| Compound | System | Functional | Remark | Result |
|---|---|---|---|---|
| the gas-phase protolysis Ni(CH2CHCH2)Cp + N2H4 → Ni(CH2CHCH2)(NH2NH) + CpH | - | ωB97X-D3(BJ) | - | length of the reacting Ni–C bond in the first reactant 2.08 Å; Mayer bond order (MBO) of the reactive Ni–C bond in the first reactant 1.74; q_Hirshfeld(Ni) in the first reactant 0.10 e; reacting H-N bond distance in reactant 2 1.02 Å; BO_Mayer(H–N) of the reacting bond in reactant 2 0.99 |
| anatase TiO2(001) hydroxylated to 4.7 terminal OH groups/nm² | C atom (bonded to H, O and 2 C) of intact adsorbed iPrOH, coverage 0.78 per nm² | PBEsol ΔSCF on r²SCAN+rVV10 geometries | not checked against measurements; the real surface's full reconstruction is left out | core-level C 1s binding-energy shift (relative to C bonded to H, O and 2 C in gaseous iPrOH) -0.24 eV |
| amorphous SiO2 surface bearing 4.1 OH groups per nm² | reaction O-H* + O-MoOCl3* → (O)2MoOCl2* + HCl (later ligand exchange; following O-H* + MoOCl4 → O-MoOCl3* + HCl; the grafted Mo is bonded to one O and one OH of the surface), 1.45 nm² cell | RPBE//r²SCAN+rVV10 | not checked against measurements; one patch of a glass that a learned potential made | reaction energy including product desorption 0.19 eV; E_rxn, adsorbed final state, no desorption 0.35 eV; desorption energy of the gaseous product -0.17 eV |
| single gas-phase pair of neutral Ir and Bi atoms | lowest electronic state found, head-on collision, by centre-of-mass energy | scalar-relativistic CCSD(T) | not checked against measurements | minimum internuclear distance at a collision energy of 300 eV 1.059 Å |
| clean (111) surface of copper | reaction Ru(EtCp)2 → C14H17Ru* + H* (by C-H scission; Ru(EtCp)2 = bis(ethylcyclopentadienyl)ruthenium) at a full inhibitor layer of 1-hexyne (bound by BuCCH → C6H9* + ½ H2; 6.1 per nm²), 1.48 nm² cell | rev-vdW-DF2//r²SCAN+rVV10 | not checked against measurements; a surface atom is drawn up, over an unknown barrier; from a constrained structure, not a true saddle | transition-state energy relative to the separated reactants 4.15 eV; activation energy from the adsorbed state 4.51 eV; transition-state destabilization by the inhibitor (positive if raised), inhibited minus uninhibited surface at their respective best sites 3.81 eV |
| clean (110) surface of tungsten | reaction [CH3O3S]* + HfCl4 → Cl* + [CH3O3S]HfCl3* at a full inhibitor layer of methanesulfonic acid (bound by MeSO3H → CH3SO3* + ½ H2; 6.1 per nm²), less one molecule per cell,, 1.48 nm² cell | rev-vdW-DF2//r²SCAN+rVV10 | not checked against measurements; an unconfirmed saddle | transition-state energy relative to the separated reactants -0.29 eV; activation energy from the adsorbed state 0.79 eV |
| Al substituting for Si at the (131) twin boundary in C54 TiSi2 | one solute atom per 0.73 nm², with a the shortest axis and c the longest | GGA-PBEsol | not checked against measurements | energy of the solute at its most stable segregation site minus that on a substitutional site in bulk TiSi2 -0.26 eV |
| W_Te in free-standing monolayer 2H-WTe2 | - | dielectric-dependent range-separated hybrid r²SCAN | such values missed their lab check | (+1/0) CTL above the VBM 0.71 eV; (+1/0) CTL below the CBM 1.19 eV; charge-state transition energy E(+1/0) on the absolute vacuum scale -4.49 eV; (0/-1) CTL above the VBM 1.18 eV; (0/-1) CTL below the CBM 0.72 eV; charge-state transition energy E(0/-1) on the absolute vacuum scale -4.02 eV |